1. α-cristobalite SiO₂(101) with 4.9 Q³ silanols/nm², Br atom (bonded to In; accepting an H bond from O; one of 3 alike) of intact adsorbed InBr3, coverage 0.61 per nm²: PBEsol ΔSCF on r2SCAN+rVV10 geometries (remark: its lab check passed, but had no case like this) Br 3d5/2 core-level binding energy (CLBE, from the surface's pre-adsorption vacuum level, aligned to one measured peak) 75.14 eV
2. a-HfO₂ (6.7 OH/nm²), Br atom (in Br3Si; bonded to Si; one of 3 alike) of reacted SiBr4 (split into Br3Si (on O) and Br (on Hf)), coverage 0.84 per nm²: HSE06 ΔSCF on r2SCAN+rVV10 geometries (remark: its lab check passed, but had no case like this; one small patch, and a learned potential made the glass; other products may be lower) Br 3d5/2 core-level binding energy (CLBE, from the surface's pre-adsorption vacuum level, aligned to one measured peak) 74.53 eV
3. bare β-Si3N4(10-10), Br atom (bonded to H, and to Si of the surface) of intact adsorbed HBr, coverage 0.76 per nm²: PBEsol ΔSCF on r2SCAN+rVV10 geometries (remark: its lab check passed, but had no case like this; at best metastable, as a reacted form is lower; less sure, as electrons probably drifted into a level that the hole pulls down) Br 3d5/2 core-level binding energy (CLBE, from the surface's pre-adsorption vacuum level, aligned to one measured peak) 77.82 eV
4. HfO₂/SiO₂ on Si₀.₇₅Ge₀.₂₅(001) pseudomorphically strained to Si, added Br atom (bonded to 1 Si at 2.23 Å; 1.5 Å into the amorphous SiO2 from the Si0.75Ge0.25/SiO2 interface at the channel's lower face) at a Si dangling bond (backed by two Ge and one O) with added Br (charge 0; 0.6 Å into the amorphous SiO2 from the Si0.75Ge0.25/SiO2 interface at the channel's lower face) in a stack: HSE06 ΔSCF (remark: atoms' shifts narrowly missed their lab check; one small model of the interface; the alloy is an ordered stand-in) Br 3d5/2 line position on the binding-energy scale (Si₀.₇₅Ge₀.₂₅ VBM at zero, calibrated to one measured line) 69.16 eV